First-principles data

Within DFT-LDA, neutral antisite Au on the Mg sublattice (Au_{Mg}) (next to 3 Au and 9 Mg) in Mg₅Au (R32) (24-atom cell, Mg-rich) (remark: doubtful: it includes the strain energy of another functional's geometry) is found to have a formation energy of 0.19 eV.
Si substituting for Al in zinc-blende AlAs (F-43m) (1 in 16) was studied in DFT (PBEsol) (remark: doubtful: it includes the strain energy of another functional's geometry), where its substitutional energy equals 1.88 eV.
Within PET-OMat-S+D3(BJ) (machine-learned potential), Cs₂MnH₃F₃ (Fmm2) is found to have a volume per atom of 19.5 Å3/atom.
A (110)-oriented surface of Na₄H₃F (P4/mmm) (7.2 Å film) was studied in HSE06@PBE, where its calculated lowest direct bandgap equals 4.397 eV.
Within DFT (PBEsol), neutral antisite Mg on the Ti sublattice (Mg_{Ti}) in a sheet of MgTiO₃ (30-atom cell) is found to have a M_tot per cell of 2 μB and a max. atomic spin moment ms of 0.284 μB.
Within LAK, Y2TaNbO8 (C2) (remark: doubtful: it includes the strain energy of another functional's geometry) is found to have a heat of formation of -3.56 eV atom⁻¹.
Within r2SCAN meta-GGA, a (001)-oriented surface of AgCuSn (I4/mmm) (19.2 Å film) is found to have an electronic density of states near the Fermi level (within about 0.2 eV) of 0.298 states/eV per atom.
Within spline MEAM (force field), the (001) surface of Mo (Im-3m) (4.7 Å film) is found to have a surface energy σ of 2.92 J m-2. Experimentally, Mo (Im-3m) has a mean surface energy of 1.96 J/m² (solid-vapor, at the melting point).